Calculated properties

With HSE06 on r2SCAN+rVV10 geometries, we obtain for V_O at the 180° domain wall parallel to (010) in the polar orthorhombic Pca2₁ phase of HfO2 (with the tetragonal pattern kept and the polar layers in register, at -1% biaxial strain across the polar axis, charge +2, defect at (0.25, 0.25, 0.25) of the non-polar parent's cell, 4-fold O site, one defect per 53 Å² of wall) (remark: not checked against measurements; the wall slides freely from some places; the wall is held partway through a step, so it depends on the defects' spacing; uncorrected for its images' field, which can attract the wall) a binding energy of the defect to the domain wall, positive for attraction of 0.824 eV.